Compound & Case & Method & Remark & Result \\
\hline
interstitial H near the monoclinic HfO$_2$(001)/amorphous SiO$_2$ interface & depth of 3.2 Å in amorphous SiO$_2$ from interface 2, 1 O neighbor(s) in charge state +1, 1 Si neighbor(s) in charge state -1 & HSE06 & one site in one model; one charge is only metastable; its depth differs with its charge; this method missed its lab check; includes rebonding & mass-weighted structural difference between the equilibrium geometries in charge states +1 and 0 5.2 amu^½ Å \\
free-standing (100) slab of polar orthorhombic (Pca21) ZrO$_2$ with 8 cation layers & polar c axis, optimized in-plane lattice constants, as-cut surface areas used, unpassivated & r²SCAN+rVV10 & not checked against measurements; the film left that phase as it relaxed, and what it became depends on the search; the k-mesh can miss a band edge & ionisation energy (mean of both faces) 8.26 eV; electron affinity averaged over both surfaces 3.89 eV; calculated bandgap (counting any surface states) 4.4 eV \\
non-crystalline In–Ga–Zn oxide with [In]:[Ga]:[Zn] = 2:2:1 & O atom (bonded to 2 In, 1 Ga and 1 Zn; 2.36 Å from the defect) at interstitial H (charge +1; as a hydroxyl; nearest metals Zn at 2.3 Å, In at 2.5 Å, Zn at 2.6 Å, In at 2.6 Å and In at 2.8 Å) & HSE06 on r²SCAN geometries & such values missed their lab check; a learned potential made the glass & ¹⁷O quadrupolar coupling constant C_Q 1.46 MHz \\
low-density amorphous InGaZnO$_4$ (5.53 g/cm³) & Zn atom (bonded to 5 O at 1.94 to 2.23 Å), melt-quench model no. 2, without defects & r2SCAN & such values missed their lab check; a learned potential made the glass & ⁶⁷Zn quadrupolar coupling constant C_Q 16.1 MHz; EFG asymmetry parameter η 0.85 \\